compound  system  theory  remark  shortest bond length Ru-Ru [Å]  longest bond length Ru-Ru [Å]  bond length Ru-Cl (to the adsorbate) [Å]
bare Ru(0001)  surface Ru atom (bonded to 9 Ru, and to Cl of the adsorbate; level with the adsorbate-free surface's top heavy atom; one of 3 alike) beside reacted AlCl3 (split into AlCl2 (on Ru) and Cl (on Ru)), coverage 0.99 per nm²  r2SCAN+rVV10  other products may be lower  2.59  2.74  2.47